Calculated properties

At the DFT (PBEsol) level, ScAuAl (P6₃mc, hexagonal) shows an E_f of -0.77 eV/atom. At the DFT (PBEsol) level, Zr₂Mo₂CN (I-4m2, tetragonal) shows an E_f of -0.55 eV/atom. At the r²SCAN+D3(BJ)-ATM level, LaAuGa (P6₃/mmc, hexagonal) shows an E_f of -0.85 eV/atom. At the DFT (PBE) level, NbZrN₂ (P-6m2, hexagonal) shows an E_f of -1.44 eV/atom. According to DFT (PBEsol), YAuGe (P6₃mc, hexagonal) has an E_f of -0.91 eV/atom. At the DFT (PBEsol) level, MgBNi₃ (Pm-3m, cubic) shows an E_f of -0.27 eV/atom. Measurements on InSb (zincblende, F-43m) find a formation enthalpy of -30.5 kJ/mol (300 K). According to DFT (PBEsol), rock-salt indium antimonide has an E_f of 0.01 eV/atom. According to PET-OMat-S (machine-learned potential), BeCdSSe (P3m1, trigonal) has an E_f of -0.59 eV/atom. At the DFT (r2SCAN) level, Cu3La2AlO6 (C2/m) shows an E_f of -2.36 eV/atom. According to DFT (PBEsol), HfNb₃N₄ (P-6m2, hexagonal) has an E_f of -1.44 eV/atom. According to DFT (PBEsol), C11b HfPd₂ has an E_f of -0.82 eV/atom. At the PW91 level, YGaN2 (P-4m2) shows an E_f of -1.03 eV/atom. In experiments on Mg2Si (Fm-3m), the formation enthalpy is -63.59 kJ/mol (cubic). At the DFT (r2SCAN) level, antifluorite magnesium silicide shows an E_f of -0.20 eV/atom. According to DFT (r2SCAN), Ta₃TiC₄ (I4/mmm, tetragonal) has an E_f of -0.87 eV/atom. According to DFT (r2SCAN), TaNbCN (Pmm2, orthorhombic) has an E_f of -0.84 eV/atom. At the r²SCAN+rVV10 level, GaAl2AsP2 (P3m1) shows an E_f of -0.61 eV/atom. At the DFT (PBE) level, Li₃Si (Pm-3m, cubic) shows an E_f of -0.09 eV/atom. At the MACE-MPA-0 (machine-learned potential) level, ScAuSn (P63/mmc) shows an E_f of -0.61 eV/atom. According to DFT-LDA, HfWC₂ (P-3m1, trigonal) (remark: doubtful: it includes the strain energy of another functional's geometry) has an E_f of -0.18 eV/atom. At the DFT-LDA level, CuAl2-type CuIn₂ (I4/mcm, tetragonal) shows an E_f of -0.02 eV/atom. According to PET-OMat-S+D3(BJ) (machine-learned potential), InAl₂PAs₂ (I-4m2, tetragonal) has an E_f of -0.36 eV/atom. At the DFT (r2SCAN) level, AuGa₂ (Fm-3m, cubic) shows an E_f of -0.23 eV/atom. At the LAK level, WCu (P4/nmm, tetragonal) (remark: doubtful: it includes the strain energy of another functional's geometry) shows an E_f of 0.43 eV/atom. At the PW91 level, TaTiNbN₃ (I4mm, tetragonal) (remark: doubtful: it includes the strain energy of another functional's geometry) shows an E_f of -1.20 eV/atom.